According to diffusion Monte Carlo on cohesion (with LDA's fixed nodes, against r²SCAN+rVV10), Y₂Zr₂O₂N₂I₃F (P2₁/m) has a correction by diffusion Monte Carlo to the cohesive energy of -0.04 eV per atom.

According to diffusion Monte Carlo on cohesion (with LDA's fixed nodes, against r²SCAN), LiSbF₆ (R-3) has a correction by diffusion Monte Carlo to the cohesive energy of 0.11 eV per atom.

At the diffusion Monte Carlo on cohesion (with LDA's fixed nodes, against r²SCAN) level, Cs₃C₂Br (Cm) shows a correction by diffusion Monte Carlo to the cohesive energy of 0.07 eV per atom.

According to diffusion Monte Carlo on cohesion (with LDA's fixed nodes, against r²SCAN), BaB5O7N (P21) has a correction by diffusion Monte Carlo to the cohesive energy of 0.02 eV per atom.

At the diffusion Monte Carlo on cohesion (with LDA's fixed nodes, against r²SCAN) level, SiF₄ (Pbcn) shows a correction by diffusion Monte Carlo to the cohesive energy of 0.06 eV per atom.

According to diffusion Monte Carlo on cohesion (with LDA's fixed nodes, against r²SCAN), CaMg₂P₂ (P-3m1) has a correction by diffusion Monte Carlo to the cohesive energy of -0.16 eV per atom.

According to diffusion Monte Carlo on cohesion (with LDA's fixed nodes, against r²SCAN), Ca₆ZrSi₄ (P-43m) has a correction by diffusion Monte Carlo to the cohesive energy of -0.24 eV per atom.

According to diffusion Monte Carlo on cohesion (with LDA's fixed nodes, against r²SCAN+rVV10), KP3I4 (P21/c) has a correction by diffusion Monte Carlo to the cohesive energy of -0.17 eV per atom.